Task: estimate the r2SCAN result for AlBNP (Cm, No. 8) (+0.5% uniaxial strain along [001]).
Answer: d_max from B to its first coordination shell 1.974 angstrom and ⟨ε_⊥⟩ -0.132 %